Crystal & Space group & Theory & Result \\
\hline
MgPd$_{6}$Pt$_{5}$ & Cmmm, no. 65 & r²SCAN & mean Bader atomic volume of magnesium 5.1 Å^3; mean Bader atomic volume of palladium 15.0 Å^3; mean Bader atomic volume of platinum 17.2 Å^3 \\
Tl$_{3}$Ac$_{2}$PuS$_{6}$ & C2/m, no. 12 & r2SCAN+rVV10 & mean Bader atomic volume of thallium 31.8 Å^3; mean Bader atomic volume of actinium 24.8 Å^3; mean Bader atomic volume of plutonium 20.9 Å^3; mean Bader atomic volume of sulfur 31.3 Å^3 \\
Ba$_{7}$La & Fm$\bar{3}$m, no. 225 & r²SCAN & mean Bader atomic volume of barium 56.3 Å^3; mean Bader atomic volume of lanthanum 95.0 Å^3 \\
Ba$_{2}$CuHfSe$_{5}$ & Cmc2$_{1}$, no. 36 & r2SCAN+rVV10 & mean Bader atomic volume of barium 26.0 Å^3; mean Bader atomic volume of copper 14.4 Å^3; mean Bader atomic volume of hafnium 13.7 Å^3; mean Bader atomic volume of selenium 32.5 Å^3 \\
Pd$_{2}$AuGe$_{4}$ & R$\bar{3}$m, no. 166 & r²SCAN & mean Bader atomic volume of palladium 18.0 Å^3; mean Bader atomic volume of gold 22.2 Å^3; mean Bader atomic volume of germanium 17.2 Å^3 \\
Cs$_{2}$CaIBr$_{3}$ & Immm, no. 71 & r2SCAN+rVV10 & mean Bader atomic volume of cesium 42.0 Å^3; mean Bader atomic volume of calcium 13.3 Å^3; mean Bader atomic volume of iodine 48.9 Å^3; mean Bader atomic volume of bromine 46.1 Å^3 \\
Hf2ZrZnN & Cmcm & r²SCAN & mean Bader atomic volume of hafnium 16.2 Å^3; mean Bader atomic volume of zirconium 16.0 Å^3; mean Bader atomic volume of zinc 22.2 Å^3; mean Bader atomic volume of nitrogen 12.1 Å^3 \\
Au$_{5}$In$_{4}$ & C2/m, no. 12 & r²SCAN & mean Bader atomic volume of gold 22.5 Å^3; mean Bader atomic volume of indium 18.1 Å^3 \\
ordered CaIn$_{0.5}$Ga$_{0.5}$ & P4/mmm, no. 123 & r²SCAN & mean Bader atomic volume of calcium 15.2 Å^3; mean Bader atomic volume of indium 39.2 Å^3; mean Bader atomic volume of gallium 35.9 Å^3 \\
MgIn$_{4}$ & P4/mmm, no. 123 & r²SCAN & mean Bader atomic volume of magnesium 8.5 Å^3; mean Bader atomic volume of indium 28.7 Å^3 \\
Sr$_{6}$RhAu$_{3}$ & P2$_{1}$/c, no. 14 & r²SCAN & mean Bader atomic volume of strontium 24.2 Å^3; mean Bader atomic volume of rhodium 48.2 Å^3; mean Bader atomic volume of gold 50.0 Å^3 \\
Ba$_{5}$Sb$_{2}$P & Pnma, no. 62 & r2SCAN+rVV10 & mean Bader atomic volume of barium 32.7 Å^3; mean Bader atomic volume of antimony 56.0 Å^3; mean Bader atomic volume of phosphorus 42.7 Å^3 \\
Hf$_{6}$AuAs$_{2}$ & P$\bar{6}$2m, no. 189 & r²SCAN & mean Bader atomic volume of hafnium 17.1 Å^3; mean Bader atomic volume of gold 25.5 Å^3; mean Bader atomic volume of arsenic 24.6 Å^3 \\
Cs$_{2}$RbCdF$_{6}$ & Fm$\bar{3}$m, no. 225 & r²SCAN & mean Bader atomic volume of cesium 37.4 Å^3; mean Bader atomic volume of rubidium 22.9 Å^3; mean Bader atomic volume of cadmium 12.6 Å^3; mean Bader atomic volume of fluorine 17.1 Å^3 \\
Na$_{2}$Ba$_{3}$PaS$_{6}$ & C2/m, no. 12 & r2SCAN+rVV10 & mean Bader atomic volume of sodium 10.0 Å^3; mean Bader atomic volume of barium 26.9 Å^3; mean Bader atomic volume of protactinium 20.9 Å^3; mean Bader atomic volume of sulfur 35.5 Å^3 \\
CrPd12Ag3 & P4/mmm & r²SCAN & mean Bader atomic volume of chromium 10.6 Å^3; mean Bader atomic volume of palladium 15.7 Å^3; mean Bader atomic volume of silver 14.9 Å^3 \\